r2SCAN run on Hf4ZnSnN2 (P-6m2) finished: Sn 5p electron count per atom (filled states) = 2.7, tin 5p band centre (filled states only, Fermi level at zero) = -3.94 eV, N 2p electron count per atom (filled states) = 4.0, nitrogen 2p band centre (filled states only, Fermi level at zero) = -5.96 eV